DFT results

## ordered Mg₀.₅Cd₀.₅O [R3̄m], +2.4% (0001) biaxial strain
PET-OMAD-S (machine-learned potential) results
directionally averaged lattice thermal conductivity κL at 300 K: 5.419 W m-1 K-1
κL perpendicular to c at 300 K: 5.439 W m-1 K-1
κL along the c axis at 300 K: 5.379 W m-1 K-1
orientation-averaged phonon thermal conductivity at 300 K for isotopically pure material: 5.504 W m-1 K-1

## BaSrCuGe [R3m]
r2SCAN results
a-axis lattice constant: 4.391 angstrom
unit-cell edge length c: 25.57 angstrom
ρ: 4.214 g/cm³
avg. NN distance rNN: 2.900 angstrom

## V3Mo3Si2 [R32]
MACE-MPA-0 (machine-learned potential) results
formation energy per atom: -0.4 eV atom⁻¹

## NbLi₃SeTe₃ [R3m]
r2SCAN results
remark: without LO-TO splitting
highest-frequency Γ mode without LO–TO splitting: 318 cm-1

## In₂Cu [Fm3̄m]
PBEsol results
density of states within about 0.4 eV of the Fermi energy: 0.326 states/eV per atom
ω_max(Γ) of the simulation cell: 175.9 cm-1

## TiCu₂Ag₂Te₄ [I4̄2m]
PBEsol results
electron band mass: 1.06 m_e

## C54 titanium disilicide, uniaxially strained by +1.2% along [100]
r2SCAN results
lowest ω_opt(Γ) (< 0 if imaginary): 190.4 cm-1

## AuHf₅ [P4/mmm]
HSE06 results
density of states within about 0.2 eV of the Fermi energy: 0.721 states/eV per atom

## Ag₂BC₂ [I4/mmm]
optB88-vdW results
atomic volume: 13 Å³ per atom

## zinc-blende beryllium sulfide
PBE0 results
calculated electronic band gap: 4.8 eV
measured: band gap 5.5 eV

## Cd₂ZnO₃ [Cmc2₁]
PBEsol results
atomic volume: 14 Å³ per atom

## Fe2Ni3Au [P4/mmm]
SevenNet-l3i5 (machine-learned potential) results
lowest ω_opt(Γ) (< 0 if imaginary): 73.12 cm-1

## AgBO₂ (silver metaborate) [I4̄2d]
HSE06 results
electron band mass: 0.48 m_e

## Hf2MnRu [Fm-3m]
rMS-RPBEl results
net spin moment: 0.0 μ_B/atom

## baddeleyite (zirconia)
r2SCAN results
formation energy per atom: -3.7 eV atom⁻¹
measured: formation enthalpy -263.04 kcal/mol (α, monoclinic, single crystal, 298.15 K)

## Bi3SbTe4S2 [Pm]
LDA results
formation energy per atom: -0.3 eV atom⁻¹